* zinc(II) oxide, complex of a N-for-O substitution and a missing O atom, charge 0, spin 1/2, about Cs symmetry, nucleus: Zn with 3 O at 1.93 to 1.98 Å, 3.37 Å from the atom with the most spin: HSE06 (remark: this charge is never the stable one; the isotropic part lacks core polarization) isotropic ⁶⁷Zn hyperfine coupling a 60.4 MHz, axial ⁶⁷Zn hyperfine coupling b (A∥ = a + 2b) 4.72 MHz
* IGZO (No. 10), complex of antisite Ga on the Zn sublattice and a missing In atom, Ga and Zn ordered in rows, charge -1, spin 1/2, on the In site with 6 O at a mean 2.19 Å, about Cs symmetry, nucleus: Zn with 5 O at 1.96 to 2.22 Å, 2.02 Å from the atom with the most spin: PBEsol on HSE06 geometries (remark: the isotropic part lacks core polarization) isotropic ⁶⁷Zn hyperfine coupling a -23.4 MHz, axial ⁶⁷Zn hyperfine coupling b (A∥ = a + 2b) 5.94 MHz